Simulation summary

According to G0W0@ωB97X-D3(BJ)//ωB97X-D3(BJ), gaseous AlHFCl (name: chlorofluorohydridoaluminium) (remark: not checked against measurements) has a binding energy of occupied level 8 (counted from the highest, with levels of like energy grouped) of 36.6 eV.